Computed values

Task: estimate the LAK on r²SCAN geometries result for Nb-doped ZnO (P63mc, 1.39% of Zn sites substituted, 5.9×10²⁰ cm⁻³) (neutral dopant array, unrelaxed cell (undoped r2SCAN lattice), site symmetry m, SOC off) (remark: not checked against measurements; another form is close in energy, and other methods may prefer it).
Answer: mean energy of the third-lowest majority-spin Nb d level in the conduction band (above the valence band edge) 2.82 eV, bottom of the third-lowest majority-spin Nb d level in the conduction band (above the valence band edge) 2.81 eV, top of the third-lowest majority-spin Nb d level in the conduction band (above the valence band edge) 2.88 eV, filling of the third-lowest majority-spin Nb d level in the conduction band 1 % and share on Nb of the third-lowest majority-spin Nb d level in the conduction band 71 %